Calculated properties

| Compound | Space group | Theory | Calculated bandgap [eV] | observed |
|---|---|---|---|---|
| monoclinic Pb4SnTe5 | C2/m | DFT-PBEsol | 0.44 | Pb0.8Sn0.2Te (alloy, Fm-3m): band gap 0.21 eV (300 K, p-type, near-surface region, from extrapolation of capacitance curve, electrolyte capacitance-voltage) |